ωB97M-V//r²SCAN+rVV10 predicts that the reaction Si3H8(g) + H* → SiH3* + Si2H6(g) (exchange with a surface group; the molecule's Si atom gives one of its own H atoms to the leaving group, and takes the surface's) at a surface Si atom at a step's edge on H-covered Si(001)-2×1 with unrebonded SB steps (4.73 nm² cell) (remark: not checked against measurements) has a ΔE‡ (largest minimum-to-saddle-point energy rise) of 1.74 eV and a backward barrier, largest climb from a minimum to a saddle of 1.74 eV.

DFT (r2SCAN) gives B on the Si site next to C on the Si site (B(Si)–C(Si)) in β-silicon nitride (N↑ − N↓ equivalent to 1 μB at q = 0 and 0 μB at q = -1, higher-lying local minimum at q = 0) (remark: the pair isn't bound at some charges) a mass-weighted atomic displacement between the relaxed 0 and -1 charge states of 0.88 amu^½ Å and a maximum ionic displacement between the 0 and -1 charge states of 0.08 angstrom.

transition-state theory with Eckart tunneling on r²SCAN-D4//ωB97X-D3(BJ) gives the bimolecular oxidative-addition reaction between RuCl₂(CO)₂(g) and H₂O(g) producing RuH(OH)Cl₂(CO)₂(g) (remark: the same calculation in ωB97M-V missed its lab check on rates; may be far slower at low pressure; the pair may be trapped as a complex) a decadic logarithm of the reaction rate constant in cm³ per molecule per second at 100 °C in the high-pressure limit of -29.0, a decadic logarithm of the reaction rate constant in cm³ per molecule per second at 200 °C in the high-pressure limit of -25.7, a decadic logarithm of the reaction rate constant in cm³ per molecule per second at 300 °C in the high-pressure limit of -23.5 and a decadic logarithm of the reaction rate constant in cm³ per molecule per second at 400 °C in the high-pressure limit of -21.9.

DFT (r2SCAN) gives manganese segregated at the Cu(111)∥Mo(110) coincidence interface (A = 1.11 nm² per solute, coincidence lattice of 10:8 surface meshes, azimuthal rotation 5.3°, Mo strained by 0.3% and -1.7%) (remark: this method missed its lab check; an idealized interface, with no sites tried inside the Mo; the conductor would break within itself first) a change in ideal work of separation per segregant atom, Rice-Wang thermodynamic model, segregant on the Cu fracture surface (negative if embrittling) of 0.01 eV and a change in ideal work of separation per area, solute remaining on the Cu surface of 0.00 J m-2.

HSE06 on r²SCAN geometries predicts that an O atom (bonded to 3 Ga; 3.77 Å from the defect) at interstitial H (charge +1; as a hydroxyl; nearest metals Ga at 2.4 Å, In at 2.8 Å, Ga at 2.8 Å, Ga at 3.0 Å and In at 3.1 Å) in amorphous In-Ga-Zn oxide (In:Ga:Zn = 1:4:1) (remark: such values missed their lab check; a learned potential made the glass) has a ¹⁷O C_Q of 5.17 MHz.

DD-r²SCAN predicts that B on the Ga site next to Ca on the Ga site (B(Ga)–Ca(Ga)) in wurtzite gallium nitride (P6₃mc, No. 186) (μ_tot(q = 0) = 1 μB, μ_tot(q = -1) = 0 μB) (remark: such values missed their lab check) has a vertical transition energy for radiative electron capture, initial charge state 0 of 1.55 eV, a Franck-Condon photoionization energy for electron release from charge -1 of 3.06 eV, a classical (Franck-Condon) emission energy for radiative hole capture at charge -1 of 0.63 eV and an optical ionization energy (vertical) for hole detrapping from charge 0 of 2.14 eV.

DFT (r2SCAN) predicts that an O atom (bonded to 2 In and 1 Ga; to 2 In, 1 Ga and 1 Zn without the defect; 3.70 Å from the defect) at an O vacancy (charge +2; the missing O was bonded to 1 In and 2 Ga; nearest metals Ga at 2.0 Å, In at 2.1 Å, In at 2.8 Å, Ga at 3.0 Å and Ga at 3.1 Å) in amorphous InGaZnO₄ cooled from the melt at 270 K/ps (remark: such values missed their lab check; a learned potential made the glass) has a ¹⁷O C_Q of 4.64 MHz and a quadrupolar asymmetry of 0.47.

r²SCAN+rVV10 gives a ferroelectric Pca2_1 HfO₂(001) film sandwiched between Ti-terminated TiN(111) electrodes under short-circuit conditions (8 cation planes thick, rock-salt TiN strained to fit the film, abrupt single-domain model, polarization counted from cubic fluorite, with 1 O removed for each outermost cation at its top interface, polarized toward the top interface, at the interface that the polarization points away from) (remark: not checked against measurements) a distance along the interface normal from the film's last cations to the 1st electrode layer of 2.75 angstrom, an out-of-plane buckling of the electrode's atomic layer adjacent to the film of 0.17 angstrom, an electrode Bader charge (half nearest the interface) of 6.27 e/nm², a ⟨q_Bader⟩ of the film's outermost O atoms of -1.40 e and a maximum protrusion of film oxygen beyond the film's outermost cations of 1.64 angstrom.

RPBE gives Ru in an interstitial position next to a vacancy on the Al sublattice (Ruᵢ–V(Al)) in Ni₂Al₃ (P3̄m1, No. 164) (vacancy on the 1a Al site, in a hole beside the vacant site) (remark: not checked against measurements) a formation energy relative to that of Ru on Al's site, at the 1a Al site of -0.98 eV, a ΔEf relative to the most stable Ru site (Ni-rich limit set by E_f = 0 for a native defect) of 2.06 eV, a ΔEf relative to the most stable Ru site (Al-rich limit set by E_f = 0 for a native defect) of 2.90 eV and a formation energy relative to the most stable Ru site, at the midpoint of the chemical potential range of 2.35 eV.

DFT (r2SCAN) predicts that N_O in amorphous Ga-Zn oxide (Ga:Zn = 5:1) (remark: a learned potential made the glass; not checked against measurements, and a related check on crystals missed; a single hole may be bound too weakly) has a standard deviation of the effective correlation energy (U) among sites of 0.47 eV.

r²SCAN-D4 on a saddle from the learned potential OrbMol-v2 predicts that the gas-phase oxidative addition MoI4 + H2O → MoH(OH)I4 (remark: not checked against measurements; DFT didn't confirm this saddle) has a relative electronic energy ΔE of the singlet TS (separated reactants as zero) of 174.2 kJ/mol.

DFT (r2SCAN) predicts that Mo on In's site next to Si on In's site in bixbyite In2O3 (Ia-3) (charge +2, C1 symmetry, further mode above the host's phonon bands: the highest of 2, largest on an O with 3 In as neighbours) has a harm. freq. of 666 1/cm.